{"formula": "CuGeAsS(11-20) surface", "sg": "R3m", "case": "t_film = 7.6 Å", "xc": "GGA-PBEsol", "surface energy [J/m^2]": 0.61}